First-principles data

| formula | space group | system | theory | remark | result |
|---|---|---|---|---|---|
| interstitial H$_2$ in low-density a-InGaZnO$_4$ (5.53 g/cm³) | - | Fermi energy at the conduction band edge, relative to gaseous H$_2$ | r2SCAN | a learned potential made the glass; not checked against measurements | standard deviation over sites beside voids of the formation energy (charge 0, where H2 stays whole) 0.05 eV |
| amorphous oxide of In and Zn in the atomic ratio 1:5 | - | O atom (bonded to 1 In and 3 Zn; 3.71 Å from the defect) at an O vacancy (charge 0; the missing O was bonded to 3 In; nearest metals In at 1.8 Å, In at 1.9 Å, In at 2.3 Å, Zn at 3.1 Å and Zn at 3.2 Å) | r2SCAN | such values missed their lab check; a learned potential made the glass | quadrupole coupling C_Q of ¹⁷O -2.75 MHz; field-gradient asymmetry η 0.07 |
| amorphous SiO2 with 4.1 OH per nm² | - | tetrakis(ethylmethylamido)hafnium adsorbed on a full inhibitor layer of (dimethylamino)trimethylsilane (bound by SiMe3(NMe2) + H* → SiC3H9* + C2H7N; 2.8 per nm²), less one molecule per cell,, 1.45 nm² cell | transition-state theory on r2SCAN+rVV10 | not checked against measurements; one patch of a glass that a learned potential made; the slab has a lower form; with estimated vibrations | log10 of the rate constant of molecular desorption in s⁻¹ (150 °C) 12.0 |
| W on In's site with added H near the interface of amorphous Al2O3 on bixbyite In2O3(001) | - | 6.6 Å into the bixbyite In2O3 from interface 1 | TASK | one site in one model; one charge is only metastable; the passivant doesn't stay bonded at the defect; the same calculation in HSE06 missed its lab check | transition level above valence band of bixbyite In2O3 (+3/+2) 2.80 eV |
| Al at the Σ5 (210)[001] symmetric tilt grain boundary in fcc Ir | - | one solute atom per 0.83 nm² | RPBE | the same calculation in r2SCAN missed its lab check | segregation energy from a substitutional site in bulk Ir (negative if bound) (most stable site) -0.39 eV |
| dissociation of AlH(OH$_2$)⁺ into AlH and H$_2$O⁺ in the gas phase | - | - | ωB97M-V//ωB97X-D3(BJ) | not checked against measurements | dissociation energy at 0 K 5.96 eV |
| Si cluster model Si(SiH$_3$)$_3$-H undergoing Si-H oxidation by aqueous HO$_2$⁻ | - | 3 additional explicit water molecules, 1 M etchant, stepwise oxidation | r2SCAN-D4/SMD//B3LYP-D4 | this method missed its lab check | Gibbs energy barrier at 25 °C (largest rise from the reactants or any minimum reached first) 45.5 kJ/mol; log10 of the Eyring rate per bond in s⁻¹ (25 °C, 1 mol/L of etchant) 4.8 |
| YAG (yttrium aluminum garnet) | - | magnesium-on-yttrium substitution ($\mathrm{Mg_{Y}}$) | DD-RSH-CAM | - | distance from the Mg atom to its nearest neighbour, O (charge 0) 2.03 Å; displacement of the Mg atom from the lattice site (charge 0) 0.57 Å; distance from the Mg atom to its nearest neighbour, O (charge -1) 2.22 Å; displacement of the Mg atom from the lattice site (charge -1) 0.02 Å |
| aqueous cleavage of the Si-O bond of Si(CH3)-O at a corner of the cage Si4O6, whose other corners bear H (a cluster model of a low-k organosilicate) by acid hydrolysis with H3O⁺ | - | 1 M etchant, +3 explicit H2O, direct reaction, no adduct formed | ωB97M-V/SMD//B3LYP-D4 | this method missed its lab check; probably too high, as the hydronium must stay beside the bond | gas-phase electronic part of the Gibbs energy barrier at 25 °C -9.3 kJ/mol; continuum solvation part of the Gibbs energy barrier at 25 °C 36.7 kJ/mol; zero-point part of the Gibbs energy barrier at 25 °C -0.5 kJ/mol; thermal enthalpy part of the Gibbs energy barrier at 25 °C -0.1 kJ/mol; entropic (-TΔS) part of the Gibbs energy barrier at 25 °C 52.1 kJ/mol |
| H-terminated Si(100)-(2×1) (one H per dimer atom) | - | ordered monolayer of the alkene C4H8 (Si-H* + R-CH=CH2 → Si-CH2CH2R*, R = ethyl), coverage 3.38 molecules nm⁻², 2 per surface cell | optB88-vdW on rev-vdW-DF2 geometries | this kind of calculation missed its lab check; such changes were mostly too negative | change in work function on coating (the step in the vacuum level, with no band bending) -0.68 eV |
| a Ge dangling bond (backed by two O and one Ge) near the interface of GeO2 on Ge(001) (model 2) | - | 1.1 Å into the amorphous GeO2 from interface 1, total charge 0, reaction: Ge• + H2 → Ge-H + H | LC-ωPBE + transition-state theory with a kT/h prefactor | one path at one site in one model; not checked against measurements | log10 of the zero-point-corrected forward rate per second (at 125 °C) 0.7; log10 of the zero-point-corrected forward rate per second (at 400 °C) 5.9 |
| monoclinic zirconium oxide | P2$_1$/c, #14 | tantalum-hydrogen pair ($\mathrm{Ta_{Zr}}$–$\mathrm{H_{i}}$), charge 0, C1 symmetry, local vibrational mode: the highest of 3, mainly a stretch of Ta-H | r2SCAN | - | isotope shift of the harmonic wavenumber (D in place of the defect's H) -544.1 cm-1; harmonic H/D wavenumber ratio (D in place of the defect's H) 1.406 |
| clean β-Si$_3$N$_4$(0001) slab | - | Si atom (in ClH2Si; bonded to 2 H and Cl, and to N of the surface) of reacted SiH2Cl2 (split into ClH2Si (on N and Si) and Cl (on Si)), coverage 0.67 × 10¹⁴ cm⁻² | r2SCAN ΔSCF on r2SCAN+rVV10 geometries | its lab check passed, but had no case like this; the surface is metastable, as it has a lower form; other products may be lower | core-level Si 2p3/2 binding energy (from the vacuum level of the adsorbate-free surface, calibrated to one measured line) 107.77 eV; core-level Si 2p3/2 binding-energy shift (relative to the substrate's own line) 0.96 eV; initial-state part of the Si 2p3/2 shift (relative to the substrate's own line) 0.71 eV; final-state (screening) part of the Si 2p3/2 shift (relative to the substrate's own line) 0.25 eV |
| rutile TiO$_2$ codoped with 2 Y_Ti and 1 Mo_Ti per 8 f.u. | - | Imm2 symmetry, lowest in energy of the configurations tested, relaxed at zero stress, axes as in ideal rutile (a ≤ b) | PBEsol on r2SCAN+rVV10 geometries | not checked against measurements | mean Born effective charge of Ti along a 5.19 e; mean Born effective charge of Ti along b 5.19 e; mean Born effective charge of Ti along c 6.11 e; mean Born effective charge of Mo along a 4.98 e; mean Born effective charge of Mo along b 4.98 e; mean Born effective charge of Mo along c 5.32 e |
| clean (110) facet of W | - | reaction HfCl4 → HfCl3* + Cl* at a full inhibitor layer of 2,2,6,6-tetramethyl-3,5-heptanedione (enol) (bound by Hthd → C11H19O2* + ½ H2; 1.3 per nm²), 1.48 nm² supercell, gas pressure 10 Pa | transition-state theory on r2SCAN+rVV10 | not checked against measurements; from a constrained structure, not a true saddle; the top may be a constrained point on the way into the layer; with estimated vibrations | Arrhenius activation energy of the reaction from the adsorbed state (250 °C) 0.73 eV; log10 of the prefactor of the reaction from the adsorbed state in s⁻¹ (250 °C) 12.1; log10 of the rate constant of the reaction from the adsorbed state in s⁻¹ (250 °C) 5.1; log10 of the reverse rate constant in s⁻¹ (250 °C) -2.6; log10 of the reaction probability per collision (250 °C) -7.2 |
| gaseous Ru(CO)2 | - | name: dicarbonylruthenium | ωB97M-V//ωB97X-D3(BJ) | - | electronic energy of the triplet relative to the singlet 0.15 eV |
| 5-layer stack of BN in Ab Bc Ca Ac Ba stacking | - | bottom-up stacking notation, uppercase anions | r2SCAN+rVV10 | not checked against measurements | valence band maximum relative to the vacuum above (at K) -5.969 eV; share of the valence band maximum on layer 1 from the bottom 100 %; share of the valence band maximum on layer 2 from the bottom 0.00 %; share of the valence band maximum on layer 3 from the bottom 0.00 %; share of the valence band maximum on layer 4 from the bottom 0.00 %; share of the valence band maximum on layer 5 from the bottom 0.00 % |
| gas-phase dissociative ionization e⁻ + CH2C≡CH → C2H⁺ + CH2 + 2 e⁻ | - | parent molecule: propargyl radical | ωB97M-V//ωB97X-D3(BJ) | not checked against measurements | thermochemical threshold energy at 0 K 17.87 eV |
| gas-phase dissociation Sn(NEtMe)4⁺ → Sn(NEtMe)3 + NEtMe⁺ (rearranged) | - | - | ωB97M-V//ωB97X-D3(BJ) | not checked against measurements | dissociation energy at 0 K 0.79 eV |
| amorphous oxide of In and Ga in the atomic ratio 3:1 | - | O atom (neighbours In at 2.12 Å (which has 5 O), In at 2.13 Å (5 O), In at 2.21 Å (5 O), In at 2.44 Å (6 O); 1.59 Å from the defect) at an O vacancy (charge +2; the missing O was bonded to 3 In; nearest metals In at 2.3 Å, In at 2.4 Å, In at 2.5 Å, In at 2.8 Å and Ga at 3.7 Å) | HSE06 on r2SCAN geometries | such values missed their lab check; a learned potential made the glass | quadrupole coupling C_Q of ¹⁷O -2.97 MHz; field-gradient asymmetry η 0.27 |
| CHCCHCHC* dissociation into CCHCHC* and CH* on Co(0001) | - | - | r2SCAN+rVV10//rev-vdW-DF2 | not checked against measurements; its magnetic state may differ from rev-vdW-DF2's | reaction energy (each species adsorbed separately) 0.91 eV |
| O-vacancy defect near the interface of an amorphous SiO$_2$ film on amorphous InGaZnO$_4$ (model #2) | - | 0.4 Å into the amorphous SiO2 from interface 1, total charge +2, reaction: H in the O vacancy + H on a nearby anion → the vacancy + H2 | r2SCAN | one path at one site in one model; the end is hardly a minimum; no saddle lies above both ends; not checked against measurements | reverse barrier 0.00 eV |
| 4H-SiC | P63mc | Na on C's site, 4H polytype, hexagonal (h) C site, charge +3, Na relaxed off the site, like an interstitial beside a vacancy, no free-carrier scattering, averaged over directions | PBEsol (partly with r2SCAN force constants) + T-matrix and Boltzmann transport | the same calculation in r2SCAN missed its lab check on dopants that give free carriers; the defect's scattering is probably a little low; from a small supercell, whose images affect the defect strongly; rough, as a distortion around the defect is nearly unstable | threshold defect concentration (lowering the lattice thermal conductivity at 300 K by 10%) 1.6e+18 cm⁻³; threshold defect concentration (lowering the lattice thermal conductivity at 300 K by 50%) 2.9e+19 cm⁻³ |
| hydroxylated α-Al$_2$O$_3$(0001) surface with 15.3 bridging OH groups per nm² | - | Al atom (in AlCl; bonded to Cl, and to 3 O of the surface) of the adsorbed product of the step O-H* + O-AlMeCl* → (O)2AlCl* + CH4 (earlier: AlMe2Cl monomer binds at O-H and loses Me as CH4), coverage 0.73 × 10¹⁴ cm⁻² | HSE06 ΔSCF on r2SCAN+rVV10 geometries | its lab check passed, but had no case like this; its calibration, in a metal, may not carry over; the product may have lower forms | core-level Al 2p3/2 binding energy (from the vacuum level of the adsorbate-free surface, calibrated to one measured line) 77.98 eV |
| Pb-doped Ge (Fd-3m, 3.12 at.% substitutional Pb, 1.4×10²¹ cm⁻³) | - | periodic dopants in charge state q = 0, undoped lattice parameters from r2SCAN, w/o SOC, CB edge taken as E$_c$(L) | HSE06 on r2SCAN geometries | not checked against measurements | energy of the conduction valley at Γ relative to the band edge (undoped host) -0.047 eV; change on doping in the energy of the conduction valley at Γ relative to the band edge 0.013 eV; energy of the conduction valley at 0.81 of the way from Γ to X relative to the band edge (undoped host) 0.323 eV; change on doping in the energy of the conduction valley at 0.81 of the way from Γ to X relative to the band edge -0.008 eV |
| Ni(tmeda) adsorbed on Ni/Si-terminated NiSi(111) | - | tmeda: tetramethylethylenediamine | rev-vdW-DF2 | - | net Bader charge on the adsorbate -0.09 e; work function change on adsorption (one adsorbate per 1.16 nm²) -1.91 eV; highest harmonic wavenumber of the adsorbate 3045 cm-1 |
| 8-formula-unit CaTiO$_3$ perovskite supercell with 1 Mg substituted for Ti and 2 La for Ca | - | stress-free P1 cell, most stable ordering found, pseudocubic frame with a ≤ b ≤ c, single-domain state at 0 K, strain held fixed | r2SCAN+rVV10 with PBEsol's Born charges and ε∞ | this method missed its lab check; the perovskite cell's tilts and polarity may come from its cation order; functionals disagree on how polar it is; the cell is polar, so this may be a frozen ferroelectric's response; r2SCAN+rVV10 overestimates undoped CaTiO3's permittivity | mean static permittivity 117; static permittivity along a 171; static permittivity along b 82.8; static permittivity along c 96.7 |
| heavily bismuth-doped 3C-SiC (F-43m, doping concentration 3.0×10²¹ cm⁻³, 6.25% C-site substitution) | - | neutral dopants arranged periodically, fixed undoped r2SCAN cell, without spin-orbit interaction | r2SCAN | not checked against measurements; one dopant per cell can't show mixed charge states | number of free electrons per dopant 1 |
| O vacancy near an interface of the HfO$_2$/SiO$_2$/Si(001) stack | - | 0.3 Å into the Si from interface 1, the upper (001) face of Si against SiO2, total charge 0, reaction: Si-Si + NH3 → Si-NH2 + H-Si | HSE06 | one path at one site in one model; not checked against measurements | forward barrier 3.88 eV; reverse barrier 1.34 eV; reaction energy (final less initial state) 2.53 eV |
| Pt(111), with a quarter layer of O in fcc hollows (2×2) | - | band of the symmetric Pt-O stretch of O bonded to three Pt (4 modes per cell), 1.1 nm² cell | PBEsol | not checked against measurements | infrared intensity (per cell, field normal to the surface) 10 km/mol |
| the aqueous reaction H2O + SiF2(OH)(CH2SiH3) → SiH3(CH3) + SiF2(OH)2 | - | undissociated molecules at 1 mol/L in pure water, no explicit solvent | r2SCAN-D4/SMD//B3LYP-D4 | checked against only a few measurements | Gibbs energy of reaction at 25 °C -93.7 kJ/mol |
| bare TiN(100) | - | reaction aniline → C6H6N* + H* (by C-H scission, with the H going to the surface's N), 1.16 nm² cell, gas at 10 Pa | transition-state theory on r2SCAN+rVV10 | this method missed its lab check on sticking probabilities; the product can fall back, so it assumes a further step that takes 1 s; with estimated vibrations | log10 of the net rate per site in s⁻¹, ignoring competing reactions (150 °C) -14.9; log10 of the net rate per site in s⁻¹, ignoring competing reactions (250 °C) -13.4; log10 of the net rate per site in s⁻¹, ignoring competing reactions (350 °C) -13.4; log10 of the net rate per site in s⁻¹, ignoring competing reactions (450 °C) -13.5 |